amorphous SiO₂ with 4.1 F/nm², ligand transfer F* + SOCl2 → Cl* + SOFCl, which hands Cl to a top Si atom (originally bonded to 3 O and 1 F), lateral cell area of 1.45 nm² by r2SCAN+rVV10 (remark: one patch of a glass that a learned potential made; the surface is metastable, as it has a lower form) → difference in zero-point energy between the transition state and the adsorbed state (TS minus adsorbed) -0.03 eV, zero-point correction to the apparent activation barrier, measured from the separated reactants -0.02 eV, zero-point correction to the adsorption energy before reaction 0.01 eV, ΔZPE of reaction (separated reactants → separated products) -0.01 eV
Si(100)-(2×1), with one Br on each dimer atom, etch step (*Si)2(*SiBr)SiBr + MeOH(g) → (*Si)2(*SiBr)Si(OCH3) + HBr(g) (MeOH replacing Br), 1.18 nm² cell by r2SCAN+rVV10 → zero-point energy term ΔZPE in the reaction barrier from the adsorbed state 0.04 eV, ZPE(TS) − ZPE(separated reactants) 0.05 eV, ZPE correction to the reactant adsorption energy 0.01 eV, ΔZPE of reaction (isolated reactants to isolated products) -0.10 eV
hydroxylated HfO₂(001) of the monoclinic phase, with 7.6 bridging OH groups per nm², reaction O-Zr(C5H5)(NMe2)2* + H2O → O-Zr(C5H5)(NMe2)(OH)* + HNMe2 (co-reactant's ligand exchange; following O-H* + ZrCp(NMe2)3 → O-Zr(C5H5)(NMe2)2* + HNMe2; the grafted Zr is bonded to two O and one OH of the surface), periodic cell with a 1.06 nm² cross section by r2SCAN+rVV10 → vibrational zero-point contribution to the energy barrier from the adsorbed state -0.01 eV, zero-point energy of the transition state relative to that of the isolated reactants 0.11 eV, zero-point energy correction to the adsorption energy before reaction 0.12 eV, ΔZPE (separated reactants → separated products) 0.06 eV
Ge(100)-(2×1), with one H on each dimer atom, reaction Ge-H* + ZrCp(NMe2)3 → Ge-NMe2* + ZrH(C5H5)(NMe2)2 (ligand's swap with surface hydrogen), 1.28 nm² cell by r2SCAN+rVV10 → ZPE shift of the forward reaction barrier, from the adsorbed state -0.01 eV, ΔZPE of the transition state relative to the separated reactants 0.01 eV, zero-point energy correction to the adsorption energy before reaction 0.02 eV, ΔZPE of reaction (separated reactants → separated products) 0.00 eV
H-covered Si(001)-2×1, reaction CH3(g) + H* → CH4(g) (abstraction by a radical) at a surface Ge atom next to Ge, 2.36 nm² cell by r2SCAN+rVV10 → vibrational zero-point contribution to the energy barrier from the adsorbed state 0.00 eV, zero-point energy of the transition state relative to that of the isolated reactants 0.03 eV, zero-point energy correction to the adsorption energy before reaction 0.02 eV, ΔZPE (separated reactants → separated products) 0.20 eV